Compound, System, Theory, Remark, Result
aqueous cleavage of the Si-Si bond of SiH(OSiH3)(SiH3)-SiH3 (a cluster model of silicon's native oxide) by acid hydrolysis with H3O⁺, "3 further explicit waters, etchant at 1 mol/L, an alternative to the lowest path found, associative path", LC-ωPBE-D3(BJ)/SMD//B3LYP-D4, "this method missed its lab check; probably too high, as the hydronium must stay beside the bond", Gibbs free energy barrier at 25 °C (largest rise from the reactants or any preceding minimum) 187.3 kJ mol⁻¹
aqueous cleavage of the Si-Si bond of Si(OH)3-SiH2PH2 (a cluster model of phosphorus-doped silicon) by water, "3 further explicit waters, in pure water, associative path", r2SCAN-D4/SMD//B3LYP-D4, this method missed its lab check, Gibbs free energy barrier at 25 °C (largest rise from the reactants or any preceding minimum) 87.4 kJ mol⁻¹; lg(k/s⁻¹) per bond from Eyring theory in pure H2O at 25 °C -2.5
Si-Br bond cleavage in Si(SiH3)3-Br (cluster model of halogen-etched Si) by aqueous HF2⁻, "no further explicit waters, etchant at 1 mol/L, associative path", LC-ωPBE-D3(BJ)/SMD//B3LYP-D4, "this method missed its lab check; rough, as its top isn't a saddle; with so few waters the barrier may be far off", "Gibbs free energy barrier at 25 °C (largest rise from the reactants or any preceding minimum) 29.7 kJ mol⁻¹; log10 k (Eyring, per bond, k in s⁻¹, 25 °C, 1 M etchant) 7.6"
"breaking of the Ge-O bond in a cluster model of GeO2, Ge(OGeH3)(OH)2-OGeH3, on reaction with H3PO4 in the aqueous phase", "3 further explicit waters, etchant at 1 mol/L, associative path", LC-ωPBE-D3(BJ)/SMD//B3LYP-D4, this method missed its lab check, "Gibbs free energy barrier at 25 °C (largest rise from the reactants or any preceding minimum) 33.8 kJ mol⁻¹; log10 k (Eyring, per bond, k in s⁻¹, 25 °C, 1 M etchant) 6.9"
aqueous cleavage of the Si-P bond of SiH2(OH)-PH2 (a cluster model of phosphorus-doped silicon) by HF2⁻ with NH4⁺, "3 further explicit waters, etchant at 1 mol/L, its parts already together, associative path", ωB97M-V/SMD//B3LYP-D4, this method missed its lab check, Gibbs free energy barrier at 25 °C (largest rise from the reactants or any preceding minimum) 58.6 kJ mol⁻¹; lg(k/s⁻¹) per bond from Eyring theory at 25 °C and c(preassociated etchant) = 1 mol/L 2.5
the aqueous oxidation of the Si-Si bond of SiH(SiH3)F-SiH3 (a cluster model of silicon) by peracetic acid with HF, "3 further explicit waters, etchant at 1 mol/L, its parts already together, multistep oxidation", ωB97M-V/SMD//B3LYP-D4, this method missed its lab check, Gibbs free energy barrier at 25 °C (largest rise from the reactants or any preceding minimum) 81.6 kJ mol⁻¹; lg(k/s⁻¹) per bond from Eyring theory at 25 °C and c(preassociated etchant) = 1 mol/L -1.5
oxidation of the Si–Ge bond in SiH3-GeH3 (a cluster model of SiGe) by aqueous H2O2 in the presence of NH3, "3 further explicit waters, etchant at 1 mol/L, its parts already together, multistep oxidation", r2SCAN-D4/SMD//B3LYP-D4, this method missed its lab check; ωB97M-V's barriers for Ge and SiGe are far above those from measured etch rates, Gibbs free energy barrier at 25 °C (largest rise from the reactants or any preceding minimum) 52.3 kJ mol⁻¹; lg(k/s⁻¹) per bond from Eyring theory at 25 °C and c(preassociated etchant) = 1 mol/L 3.6
the aqueous cleavage of the Al-P bond of Al(OH)2(H2O)-PH2 (a cluster model of AlP) by HCl, "3 further explicit waters, etchant at 1 mol/L, its parts already together, an alternative to the lowest path found, a path on which the metal first binds the new group", ωB97M-V/SMD//B3LYP-D4, "this method missed its lab check; the metal has fewer neighbors than in many solids, so may react far more easily than its film; the metal may hold too few waters; ωB97M-V's barriers on metals are below measured ones", Gibbs free energy barrier at 25 °C (largest rise from the reactants or any preceding minimum) 47.4 kJ mol⁻¹
aqueous-phase rupture of the Si–O linkage by the OH⁻ ion in a silylated oxide or low-permittivity film modeled as the cluster Si(CH2Cl)(CH3)2-OSiH3, "3 further explicit waters, etchant at 1 mol/L, associative path", ωB97M-V/C-PCM//B3LYP-D4, this method missed its lab check, "Gibbs free energy barrier at 25 °C (largest rise from the reactants or any preceding minimum) 60.8 kJ mol⁻¹; log10 k (Eyring, per bond, k in s⁻¹, 25 °C, 1 M etchant) 2.1"
hydrolytic cleavage in water of the silicon–bromine bond on a halogen-etched silicon surface modeled as a Si(SiH3)3–Br cluster, "1 further explicit water, in pure water, associative path", PBE0-D3(BJ)/SMD//B3LYP-D4, "this method missed its lab check; rough, as its top isn't a saddle", Gibbs free energy barrier at 25 °C (largest rise from the reactants or any preceding minimum) 70.7 kJ mol⁻¹; lg(k/s⁻¹) per bond from Eyring theory in pure H2O at 25 °C 0.4
oxidative attack of aqueous HO2⁻ on the Si–Ge bond of the Si(OH)3–Ge(SiH3)3 cluster model of SiGe, "3 further explicit waters, etchant at 1 mol/L, multistep oxidation", r2SCAN-D4/SMD//B3LYP-D4, "this method missed its lab check; another path, with a much lower barrier, may be taken instead; ωB97M-V's barriers for Ge and SiGe are far above those from measured etch rates", "Gibbs free energy barrier at 25 °C (largest rise from the reactants or any preceding minimum) 26.7 kJ mol⁻¹; log10 k (Eyring, per bond, k in s⁻¹, 25 °C, 1 M etchant) 8.1"
"Si-O hydrolysis at Si(OH)2-O in ring Si(OH)2O(SiH2O) (model cluster of strained SiO2), NH3-assisted, aqueous", "3 further explicit waters, etchant at 1 mol/L, associative path", ωB97M-V/C-PCM//B3LYP-D4, this method missed its lab check, "Gibbs free energy barrier at 25 °C (largest rise from the reactants or any preceding minimum) 23.5 kJ mol⁻¹; log10 k (Eyring, per bond, k in s⁻¹, 25 °C, 1 M etchant) 8.7"
the aqueous cleavage of the Si-N bond of Si(OH)3-NHSi(OH)3 (a cluster model of silicon nitride) by water (helped by NH3), "3 further explicit waters, etchant at 1 mol/L, an alternative to the lowest path found, associative path", ωB97M-V/SMD//B3LYP-D4, this method missed its lab check; ωB97M-V's Si-N barriers are far below those from measured etch rates, Gibbs free energy barrier at 25 °C (largest rise from the reactants or any preceding minimum) 69.1 kJ mol⁻¹
the aqueous cleavage of the Ge-O bond of Ge(OGeH3)2(OH)-OGeH3 (a cluster model of GeO2) by OH⁻, "3 further explicit waters, etchant at 1 mol/L, associative path", ωB97M-V/SMD//B3LYP-D4, this method missed its lab check, "Gibbs free energy barrier at 25 °C (largest rise from the reactants or any preceding minimum) 40.6 kJ mol⁻¹; log10 k (Eyring, per bond, k in s⁻¹, 25 °C, 1 M etchant) 5.7; log_10 of the per-bond second-order Eyring rate constant (M⁻¹ s⁻¹) at 25 °C in the dilute limit 6.3"
reaction of SiF3–NHSi(CH3)3 (model compound for SiCN) with HF and the H3O⁺ ion that cleaves the Si–N linkage in water, "3 further explicit waters, etchant at 1 mol/L, its parts already together, associative path", ωB97M-V/C-PCM//B3LYP-D4, "this method missed its lab check; another path, with a much lower barrier, may be taken instead; ωB97M-V's Si-N barriers are far below those from measured etch rates", ΔG‡ at 25 °C (maximum rise in G from the reactants or any prior on- or off-path minimum) 68.8 kJ mol⁻¹; lg(k/s⁻¹) per bond from Eyring theory at 25 °C and c(preassociated etchant) = 1 mol/L 0.7
aqueous reaction between the OH⁻ anion and SiF3-CH2CH2SiH3 (a cluster analogue of SiC or SiCO) that breaks the Si–C linkage, "3 further explicit waters, etchant at 1 mol/L, associative path", DLPNO-CCSD(T)/CBS//B3LYP-D4 plus ωB97M-V/SMD solvation, this method missed its lab check, "Gibbs free energy barrier at 25 °C (largest rise from the reactants or any preceding minimum) 150.4 kJ mol⁻¹; log10 k (Eyring, per bond, k in s⁻¹, 25 °C, 1 M etchant) -13.5"
Si-H bond cleavage in SiF3-H by HF in the presence of H3O⁺ in water, "3 further explicit waters, etchant at 1 mol/L, its parts already together, associative path", PBE0-D3(BJ)/SMD//B3LYP-D4, this method missed its lab check, Gibbs free energy barrier at 25 °C (largest rise from the reactants or any preceding minimum) 79.5 kJ mol⁻¹; lg(k/s⁻¹) per bond from Eyring theory at 25 °C and c(preassociated etchant) = 1 mol/L -1.1
"aqueous cleavage of the Si-H bond of Si(OH)-H on an edge of a ten-atom cage cut from silicon and capped with H, as on a (100) face (a cluster model of silicon) by OH⁻ with N(CH3)4⁺", "3 further explicit waters, etchant at 1 mol/L, its parts already together, an alternative to the lowest path found, associative path", PBE0-D3(BJ)/SMD//B3LYP-D4, this method missed its lab check, Gibbs free energy barrier at 25 °C (largest rise from the reactants or any preceding minimum) 58.2 kJ mol⁻¹
reaction in water of the H2F3⁻ anion with the silicon nitride model compound SiF3-NHSiH3 to break the Si–N bond, "3 further explicit waters, etchant at 1 mol/L, a second alternative to the lowest path found, associative path", LC-ωPBE-D3(BJ)/SMD//B3LYP-D4, "this method missed its lab check; rough, as a constrained structure stands in for a saddle; ωB97M-V's Si-N barriers are far below those from measured etch rates", Gibbs free energy barrier at 25 °C (largest rise from the reactants or any preceding minimum) 44.3 kJ mol⁻¹
aqueous oxidation of the Ge-Ge bond of Ge(OGeH3)2(GeH3)-GeH3 (a cluster model of germanium under its native oxide) by peracetic acid, "3 further explicit waters, etchant at 1 mol/L, multistep oxidation", LC-ωPBE-D3(BJ)/SMD//B3LYP-D4, this method missed its lab check; ωB97M-V's barriers for Ge and SiGe are far above those from measured etch rates, "Gibbs free energy barrier at 25 °C (largest rise from the reactants or any preceding minimum) 121.9 kJ mol⁻¹; log10 k (Eyring, per bond, k in s⁻¹, 25 °C, 1 M etchant) -8.6"
aqueous H2O2 oxidizing the Si-Si bond of the silicon model cluster SiH3-SiH3, "1 further explicit water, etchant at 1 mol/L, one-step oxidation", DLPNO-CCSD(T)/CBS//B3LYP-D4 plus ωB97M-V/SMD solvation, this method missed its lab check, "Gibbs free energy barrier at 25 °C (largest rise from the reactants or any preceding minimum) 145.1 kJ mol⁻¹; log10 k (Eyring, per bond, k in s⁻¹, 25 °C, 1 M etchant) -12.6"
the aqueous cleavage of the Mo-O bond of MoO2(OH)-OMoO2OH (a cluster model of MoO3) by HF2⁻, "3 further explicit waters, etchant at 1 mol/L, an alternative to the lowest path found, a path on which the metal first binds the new group", LC-ωPBE-D3(BJ)/SMD//B3LYP-D4, "this method missed its lab check; the metal has fewer neighbors than in many solids, so may react far more easily than its film; the metal may hold too few waters; ωB97M-V's barriers on metals are below measured ones; forms with a further bridge, which can be much lower, were left out", Gibbs free energy barrier at 25 °C (largest rise from the reactants or any preceding minimum) 24.9 kJ mol⁻¹
the aqueous cleavage of the Si-Si bond of SiH2(SiH3)-SiH3 (a cluster model of silicon) by water, "6 further explicit waters, in pure water, an alternative to the lowest path found, associative path", ωB97M-V/SMD//B3LYP-D4, this method missed its lab check, Gibbs free energy barrier at 25 °C (largest rise from the reactants or any preceding minimum) 121.4 kJ mol⁻¹
aqueous peroxyacetic-acid/HF oxidation of the Ge-Si bond in GeH3-SiH3 (a SiGe cluster model), "3 further explicit waters, etchant at 1 mol/L, its parts already together, one-step oxidation", ωB97M-V/SMD//B3LYP-D4, this method missed its lab check; ωB97M-V's barriers for Ge and SiGe are far above those from measured etch rates, Gibbs free energy barrier at 25 °C (largest rise from the reactants or any preceding minimum) 120.3 kJ mol⁻¹; lg(k/s⁻¹) per bond from Eyring theory at 25 °C and c(preassociated etchant) = 1 mol/L -8.3
the aqueous cleavage of the Si-H bond of Si(SiH3)F2-H (a cluster model of silicon) by F⁻ with NH4⁺, "3 further explicit waters, etchant at 1 mol/L, its parts already together, an alternative to the lowest path found, associative path", DLPNO-CCSD(T)/CBS//B3LYP-D4 plus ωB97M-V/SMD solvation, "this method missed its lab check; rough, as a constrained structure stands in for a saddle", Gibbs free energy barrier at 25 °C (largest rise from the reactants or any preceding minimum) 88.7 kJ mol⁻¹
reaction of H3PO4 with the zirconium silicate model compound Zr(OH)3-OSi(OH)3 to break the Zr–O bond under aqueous conditions, "3 further explicit waters, etchant at 1 mol/L, an alternative to the lowest path found, a path on which the metal first binds the new group", PBE0-D3(BJ)/SMD//B3LYP-D4, "this method missed its lab check; the metal has fewer neighbors than in many solids, so may react far more easily than its film; the metal may hold too few waters; ωB97M-V's barriers on metals are below measured ones; forms with a further bridge, which can be much lower, were left out", Gibbs free energy barrier at 25 °C (largest rise from the reactants or any preceding minimum) 55.0 kJ mol⁻¹
the aqueous cleavage of the Si-N bond of Si(NH2)F2-N(SiH3)2 (a cluster model of silicon nitride) by two HF, "3 further explicit waters, etchant at 1 mol/L, its parts already together, associative path", ωB97M-V/C-PCM//B3LYP-D4, "this method missed its lab check; rough, as its top isn't a saddle; ωB97M-V's Si-N barriers are far below those from measured etch rates", Gibbs free energy barrier at 25 °C (largest rise from the reactants or any preceding minimum) 42.7 kJ mol⁻¹; lg(k/s⁻¹) per bond from Eyring theory at 25 °C and c(preassociated etchant) = 1 mol/L 5.3
aqueous cleavage of the Si-Si bond of SiF3-SiH2PH2 (a cluster model of phosphorus-doped silicon) by water, "3 further explicit waters, in pure water, associative path", DLPNO-CCSD(T)/CBS//B3LYP-D4 plus ωB97M-V/SMD solvation, this method missed its lab check, Gibbs free energy barrier at 25 °C (largest rise from the reactants or any preceding minimum) 100.6 kJ mol⁻¹; lg(k/s⁻¹) per bond from Eyring theory in pure H2O at 25 °C -4.8
"breaking of the Si-O bond in a cluster model of SiO2, SiF3-OSiH3, on reaction with H3PO4 in the aqueous phase", "2 further explicit waters, etchant at 1 mol/L, associative path", ωB97M-V/SMD//B3LYP-D4, this method missed its lab check, "Gibbs free energy barrier at 25 °C (largest rise from the reactants or any preceding minimum) 49.0 kJ mol⁻¹; log10 k (Eyring, per bond, k in s⁻¹, 25 °C, 1 M etchant) 4.2; log_10 of the per-bond second-order Eyring rate constant (M⁻¹ s⁻¹) at 25 °C in the dilute limit 4.2"
Si–Si bond scission in SiHF2-SiH3 (Si cluster model) by aqueous F⁻ in the presence of NH4⁺, "3 further explicit waters, etchant at 1 mol/L, its parts already together, associative path", ωB97M-V/SMD//B3LYP-D4, this method missed its lab check, ΔG‡ at 25 °C (maximum rise in G from the reactants or any prior on- or off-path minimum) 71.5 kJ mol⁻¹; lg(k/s⁻¹) per bond from Eyring theory at 25 °C and c(preassociated etchant) = 1 mol/L 0.3
aqueous cleavage of the Si-O bond of Si(CH3)(OH)2-OSi(OH)3 (a cluster model of a low-k organosilicate) by HO2⁻ with its O-O bond intact, "3 further explicit waters, etchant at 1 mol/L, associative path", r2SCAN-D4/SMD//B3LYP-D4, this method missed its lab check, "Gibbs free energy barrier at 25 °C (largest rise from the reactants or any preceding minimum) 70.7 kJ mol⁻¹; log10 k (Eyring, per bond, k in s⁻¹, 25 °C, 1 M etchant) 0.4"
"aqueous cleavage of the In-O bond of In(OH)2(H2O)-OSn(OH)3 (a cluster model of an oxide of In, Ga, Zn or Sn, such as IGZO or ITO) by H2O2 (keeping its O-O bond)", "3 further explicit waters, etchant at 1 mol/L, a path on which the metal first binds the new group", ωB97M-V/SMD//B3LYP-D4, "this method missed its lab check; the metal has fewer neighbors than in many solids, so may react far more easily than its film; the metal may hold too few waters; ωB97M-V's barriers on metals are below measured ones; forms with a further bridge, which can be much lower, were left out", "Gibbs free energy barrier at 25 °C (largest rise from the reactants or any preceding minimum) 52.2 kJ mol⁻¹; log10 k (Eyring, per bond, k in s⁻¹, 25 °C, 1 M etchant) 3.6"